First-principles data

scalar-relativistic MP2 run on free pair of neutral oxygen and xenon atoms, zero of energy at infinitely separated atoms, lowest electronic state obtained (remark: not checked against measurements) finished: potential energy of interaction with the atoms 1.8 Å apart = 0.376 eV, potential energy of interaction with the atoms 2 Å apart = 0.535 eV, potential energy of interaction with the atoms 2.2 Å apart = 0.897 eV, potential energy of interaction with the atoms 2.4 Å apart = 0.475 eV, potential energy of interaction with the atoms 2.6 Å apart = 0.228 eV, potential energy of interaction with the atoms 2.8 Å apart = 0.095 eV
scalar-relativistic PBE0 run on free pair of neutral lithium and lutetium atoms, zero of energy at infinitely separated atoms, lowest electronic state obtained (remark: not checked against measurements) finished: potential energy of interaction with the atoms 1.5 Å apart = 4.778 eV, potential energy of interaction with the atoms 1.6 Å apart = 3.406 eV, potential energy of interaction with the atoms 1.8 Å apart = 1.706 eV, potential energy of interaction with the atoms 2 Å apart = 0.731 eV, potential energy of interaction with the atoms 2.2 Å apart = 0.170 eV, potential energy of interaction with the atoms 2.4 Å apart = -0.107 eV
scalar-relativistic Hartree-Fock run on free pair of neutral rubidium and lanthanum atoms, zero of energy at infinitely separated atoms, lowest electronic state obtained (remark: not checked against measurements) finished: potential energy of interaction with the atoms 2.4 Å apart = 3.738 eV, potential energy of interaction with the atoms 2.6 Å apart = 2.230 eV, potential energy of interaction with the atoms 2.8 Å apart = 1.369 eV, potential energy of interaction with the atoms 3 Å apart = 0.851 eV, potential energy of interaction with the atoms 3.25 Å apart = 0.461 eV
scalar-relativistic ωB97M-V run on free pair of neutral sodium and mercury atoms, zero of energy at infinitely separated atoms, lowest electronic state obtained (remark: not checked against measurements) finished: potential energy of interaction with the atoms 0.25 Å apart = 8394.6 eV, potential energy of interaction with the atoms 0.3 Å apart = 5385.8 eV, potential energy of interaction with the atoms 0.35 Å apart = 3632.4 eV, potential energy of interaction with the atoms 0.4 Å apart = 2546.0 eV, potential energy of interaction with the atoms 0.45 Å apart = 1828.3 eV, potential energy of interaction with the atoms 0.5 Å apart = 1334.0 eV
scalar-relativistic ωB97M-V run on free pair of neutral nitrogen and lanthanum atoms, zero of energy at infinitely separated atoms, lowest electronic state obtained (remark: not checked against measurements) finished: potential energy of interaction with the atoms 1.1 Å apart = 30.90 eV, potential energy of interaction with the atoms 1.2 Å apart = 14.52 eV, potential energy of interaction with the atoms 1.3 Å apart = 4.817 eV, potential energy of interaction with the atoms 1.4 Å apart = -0.788 eV, potential energy of interaction with the atoms 1.5 Å apart = -3.898 eV
scalar-relativistic ωB97M-V run on an isolated pair of neutral F and Se atoms, lowest electronic state found, relative to the separate atoms (remark: not checked against measurements) finished: potential energy of interaction with the atoms 0.45 Å apart = 847.8 eV, potential energy of interaction with the atoms 0.5 Å apart = 624.1 eV, potential energy of interaction with the atoms 0.6 Å apart = 361.0 eV, potential energy of interaction with the atoms 0.7 Å apart = 216.4 eV, potential energy of interaction with the atoms 0.8 Å apart = 126.1 eV, potential energy of interaction with the atoms 0.9 Å apart = 71.31 eV
scalar-relativistic LDA run on free pair of neutral germanium and molybdenum atoms, zero of energy at infinitely separated atoms, lowest electronic state obtained (remark: not checked against measurements) finished: potential energy of interaction with the atoms 0.7 Å apart = 615.0 eV, potential energy of interaction with the atoms 0.8 Å apart = 368.6 eV, potential energy of interaction with the atoms 0.9 Å apart = 230.6 eV, potential energy of interaction with the atoms 1 Å apart = 146.9 eV, potential energy of interaction with the atoms 1.1 Å apart = 93.95 eV, potential energy of interaction with the atoms 1.2 Å apart = 60.26 eV
scalar-relativistic ωB97M-V run on free pair of neutral titanium and antimony atoms, zero of energy at infinitely separated atoms, lowest electronic state obtained (remark: not checked against measurements) finished: potential energy of interaction with the atoms 1.2 Å apart = 75.75 eV, potential energy of interaction with the atoms 1.3 Å apart = 50.23 eV, potential energy of interaction with the atoms 1.4 Å apart = 33.56 eV, potential energy of interaction with the atoms 1.5 Å apart = 22.46 eV, potential energy of interaction with the atoms 1.6 Å apart = 14.61 eV, potential energy of interaction with the atoms 1.8 Å apart = 5.573 eV
scalar-relativistic PBE0 run on free pair of neutral zinc and barium atoms, zero of energy at infinitely separated atoms, lowest electronic state obtained (remark: not checked against measurements) finished: potential energy of interaction with the atoms 0.7 Å apart = 773.9 eV, potential energy of interaction with the atoms 0.8 Å apart = 464.3 eV, potential energy of interaction with the atoms 0.9 Å apart = 281.3 eV, potential energy of interaction with the atoms 1 Å apart = 175.7 eV, potential energy of interaction with the atoms 1.1 Å apart = 113.8 eV, potential energy of interaction with the atoms 1.2 Å apart = 75.90 eV
scalar-relativistic MP2 run on free pair of neutral zinc and molybdenum atoms, zero of energy at infinitely separated atoms, lowest electronic state obtained (remark: not checked against measurements) finished: potential energy of interaction with the atoms 1.3 Å apart = 36.81 eV, potential energy of interaction with the atoms 1.4 Å apart = 24.65 eV, potential energy of interaction with the atoms 1.5 Å apart = 16.82 eV, potential energy of interaction with the atoms 1.6 Å apart = 11.72 eV, potential energy of interaction with the atoms 1.8 Å apart = 5.273 eV, potential energy of interaction with the atoms 2 Å apart = 2.071 eV
scalar-relativistic PBE0 run on free pair of neutral argon and cadmium atoms, zero of energy at infinitely separated atoms, lowest electronic state obtained (remark: not checked against measurements) finished: potential energy of interaction with the atoms 3.5 Å apart = 0.039 eV
scalar-relativistic CCSD(T) run on an isolated pair of neutral Be and Cu atoms, lowest electronic state found, relative to the separate atoms (remark: not checked against measurements) finished: potential energy of interaction with the atoms 1.4 Å apart = 2.414 eV, potential energy of interaction with the atoms 1.5 Å apart = 1.040 eV, potential energy of interaction with the atoms 1.6 Å apart = 0.116 eV, potential energy of interaction with the atoms 1.8 Å apart = -0.845 eV
scalar-relativistic ωB97M-V run on an isolated pair of neutral P and Os atoms, lowest electronic state found, relative to the separate atoms (remark: not checked against measurements; lacks spin-orbit coupling, which matters here) finished: potential energy of interaction with the atoms 0.9 Å apart = 195.3 eV, potential energy of interaction with the atoms 1 Å apart = 120.5 eV, potential energy of interaction with the atoms 1.1 Å apart = 74.12 eV, potential energy of interaction with the atoms 1.2 Å apart = 45.43 eV, potential energy of interaction with the atoms 1.3 Å apart = 27.18 eV, potential energy of interaction with the atoms 1.4 Å apart = 15.00 eV
scalar-relativistic LDA run on free pair of neutral krypton and cesium atoms, zero of energy at infinitely separated atoms, lowest electronic state obtained (remark: not checked against measurements) finished: potential energy of interaction with the atoms 0.7 Å apart = 979.1 eV, potential energy of interaction with the atoms 0.8 Å apart = 597.9 eV, potential energy of interaction with the atoms 0.9 Å apart = 383.5 eV, potential energy of interaction with the atoms 1 Å apart = 258.1 eV, potential energy of interaction with the atoms 1.1 Å apart = 179.5 eV, potential energy of interaction with the atoms 1.2 Å apart = 126.8 eV
scalar-relativistic CCSD(T) run on free pair of neutral fluorine and gold atoms, zero of energy at infinitely separated atoms, lowest electronic state obtained (remark: not checked against measurements) finished: potential energy of interaction with the atoms 0.25 Å apart = 6850.2 eV, potential energy of interaction with the atoms 0.3 Å apart = 4399.8 eV, potential energy of interaction with the atoms 0.35 Å apart = 2945.5 eV, potential energy of interaction with the atoms 0.4 Å apart = 2053.1 eV, potential energy of interaction with the atoms 0.45 Å apart = 1472.9 eV, potential energy of interaction with the atoms 0.5 Å apart = 1073.3 eV
scalar-relativistic r2SCAN run on free pair of neutral lithium and gold atoms, zero of energy at infinitely separated atoms, lowest electronic state obtained (remark: not checked against measurements) finished: potential energy of interaction with the atoms 1.5 Å apart = 1.387 eV, potential energy of interaction with the atoms 1.6 Å apart = -0.200 eV, potential energy of interaction with the atoms 1.8 Å apart = -2.026 eV
scalar-relativistic PBE0 run on free pair of neutral scandium and selenium atoms, zero of energy at infinitely separated atoms, lowest electronic state obtained (remark: not checked against measurements) finished: potential energy of interaction with the atoms 0.25 Å apart = 7775.6 eV, potential energy of interaction with the atoms 0.3 Å apart = 5060.2 eV, potential energy of interaction with the atoms 0.35 Å apart = 3489.2 eV, potential energy of interaction with the atoms 0.4 Å apart = 2497.3 eV, potential energy of interaction with the atoms 0.45 Å apart = 1757.7 eV, potential energy of interaction with the atoms 0.5 Å apart = 1259.6 eV
scalar-relativistic CCSD(T) run on free pair of neutral copper and tungsten atoms, zero of energy at infinitely separated atoms, lowest electronic state obtained (remark: not checked against measurements; lacks spin-orbit coupling, which matters here; less sure, as one determinant describes the pair poorly) finished: potential energy of interaction with the atoms 1 Å apart = 145.6 eV, potential energy of interaction with the atoms 1.8 Å apart = 1.810 eV
scalar-relativistic LDA run on free pair of neutral cobalt and xenon atoms, zero of energy at infinitely separated atoms, lowest electronic state obtained (remark: not checked against measurements) finished: potential energy of interaction with the atoms 2.2 Å apart = -0.097 eV, potential energy of interaction with the atoms 2.4 Å apart = -0.172 eV, potential energy of interaction with the atoms 2.6 Å apart = -0.298 eV, potential energy of interaction with the atoms 2.8 Å apart = -0.298 eV
scalar-relativistic ωB97M-V run on free pair of neutral zinc and lead atoms, zero of energy at infinitely separated atoms, lowest electronic state obtained (remark: not checked against measurements; lacks spin-orbit coupling, which matters here) finished: potential energy of interaction with the atoms 1.8 Å apart = 5.989 eV, potential energy of interaction with the atoms 2 Å apart = 2.162 eV, potential energy of interaction with the atoms 2.2 Å apart = 0.483 eV, potential energy of interaction with the atoms 2.4 Å apart = -0.209 eV
scalar-relativistic PBE0 run on system of two uncharged Tc atoms in free space, zero of energy at infinitely separated atoms, lowest electronic state obtained (remark: not checked against measurements) finished: potential energy of interaction with the atoms 1.3 Å apart = 33.56 eV, potential energy of interaction with the atoms 1.4 Å apart = 17.16 eV, potential energy of interaction with the atoms 1.5 Å apart = 7.460 eV, potential energy of interaction with the atoms 1.6 Å apart = 1.962 eV, potential energy of interaction with the atoms 1.8 Å apart = -2.210 eV, potential energy of interaction with the atoms 2 Å apart = -2.486 eV
scalar-relativistic Hartree-Fock run on free pair of neutral potassium and molybdenum atoms, zero of energy at infinitely separated atoms, lowest electronic state obtained (remark: not checked against measurements) finished: potential energy of interaction with the atoms 2 Å apart = 5.046 eV, potential energy of interaction with the atoms 2.2 Å apart = 3.042 eV, potential energy of interaction with the atoms 2.4 Å apart = 1.872 eV, potential energy of interaction with the atoms 2.6 Å apart = 1.145 eV, potential energy of interaction with the atoms 2.8 Å apart = 0.677 eV, potential energy of interaction with the atoms 3 Å apart = 0.375 eV
scalar-relativistic CCSD(T) run on free pair of neutral lutetium and iridium atoms, zero of energy at infinitely separated atoms, lowest electronic state obtained (remark: not checked against measurements; less sure, as one determinant describes the pair poorly) finished: potential energy of interaction with the atoms 0.9 Å apart = 452.1 eV
scalar-relativistic Hartree-Fock run on free pair of neutral sulfur and chromium atoms, zero of energy at infinitely separated atoms, lowest electronic state obtained (remark: not checked against measurements) finished: potential energy of interaction with the atoms 0.2 Å apart = 7422.1 eV, potential energy of interaction with the atoms 0.25 Å apart = 4762.3 eV, potential energy of interaction with the atoms 0.3 Å apart = 3128.2 eV, potential energy of interaction with the atoms 0.35 Å apart = 2126.3 eV, potential energy of interaction with the atoms 0.4 Å apart = 1502.7 eV, potential energy of interaction with the atoms 0.45 Å apart = 1091.3 eV